First-principles data

1. AlIn2NP2 (space group Pm): r2SCAN average distance from In to the nearest atom 2.286 angstrom, average distance from Al to the nearest atom 2.003 angstrom